MgZnP in C2/m
functional: PET-OMat-S (machine-learned potential)
frequency of the lowest Γ-point optical mode (negative values denote imaginary frequencies): 72.71 cm^-1

CsLaTeSe in R3m, no. 160
functional: PET-MAD-S 1.6 (machine-learned potential)
frequency of the lowest Γ-point optical mode (negative values denote imaginary frequencies): 51.99 cm^-1